DFT results

SrIrGe3 (I4mm) by r2SCAN+rVV10 → calculated band gap Eg 0.0 eV
Pb2Be2SSe3 (P3m1) by GW (G0W0 from HSE06) → calculated band gap Eg 0.8 eV
Cu2ZnSnO4 (C2/m) by r2SCAN-L → calculated band gap Eg 0.6 eV
Si4Se5SO2 (C2) by evGW@r2SCAN → calculated band gap Eg 4.7 eV
Rb2InBi (Cmcm) by r2SCAN+SOC → calculated band gap Eg 0.0 eV
CoSb3 skutterudite, under 1 GPa by r2SCAN+rVV10 → calculated band gap Eg 0.5 eV; vs experiment: CoSb3 (skutterudite, Im-3) at ambient pressure: band gap = 0.04 eV (single crystal, Shubnikov-de Haas)
InGaPAs (R3m), -4.5% (0001) biaxial strain, out-of-plane dimension fixed by DFT-HSE06 → calculated band gap Eg 1.1 eV
RbAgH2I4 (I222) by HISS → calculated band gap Eg 4.4 eV
RhPt2Al3 (P4/mmm) by HSE12 → calculated band gap Eg 0.0 eV
Cu2ZnGeTe3Se (P1) by DFT-HSE06 → calculated band gap Eg 0.8 eV
AgTeO3 (P21/m) by WC → calculated band gap Eg 1.2 eV
Hf2Zr3In (P4/mmm) by HSE12s+SOC → calculated band gap Eg 0.0 eV
Cu4Mg2SiGeS8 (Pm) by DFT-r2SCAN → calculated band gap Eg 1.5 eV
ZrTiTa2Si2 (P4mm) by revTPSS → calculated band gap Eg 0.0 eV
ScLuO3 (P-6m2) by HLE17 → calculated band gap Eg 2.6 eV
Cr2InB2 (Cmmm) by OFR2 → calculated band gap Eg 0.0 eV